{"formula": "Lu2Se3", "sg": "R-3c, #167", "xc": "r2SCAN+SOC", "volume per atom [Å³ per atom]": 27.0}
{"formula": "K2CsI3", "sg": "P-3m1, #164", "xc": "TM", "volume per atom [Å³ per atom]": 46.9}
{"formula": "ZnMg5O6", "sg": "P-3m1, #164", "case": "pressurized to 10 GPa", "xc": "DFT (PBEsol)", "volume per atom [Å³ per atom]": 8.9}
{"formula": "NiCoIn2Sb2", "sg": "R3m, #160", "case": "(10-10)-plane biaxial strain: -1%", "xc": "PET-OMat-S (machine-learned potential)", "volume per atom [Å³ per atom]": 20.0}
{"formula": "MoNb4Ta", "sg": "Cmmm, #65", "case": "uniaxial strain ∥ [100]: +2%", "xc": "r2SCAN meta-GGA", "volume per atom [Å³ per atom]": 17.7}
{"formula": "Al3InP2As2", "sg": "P-4m2, #115", "case": "uniaxial strain ∥ [110]: +2%", "xc": "GFN1-xTB (tight binding)", "volume per atom [Å³ per atom]": 23.0}
{"formula": "HfNb2N", "sg": "P4/nmm", "xc": "r2SCAN meta-GGA", "volume per atom [Å³ per atom]": 15.1}
{"formula": "CaPdAlSi2", "sg": "I-4m2", "case": "+3.6% biaxial strain in the (100) plane", "xc": "SevenNet-l3i5 (machine-learned potential)", "volume per atom [Å³ per atom]": 18.5}